Computed values

Q: What does PET-MAD-S 1.6 (machine-learned potential) give for PtSn3P2 (platinum tin phosphide) (P1) (biaxially strained by -1.6% in the (001) plane)?
A: The energy relative to the unstrained cell is 5.166 meV/atom and the mean in-plane stress, positive in tension is -2.227 GPa.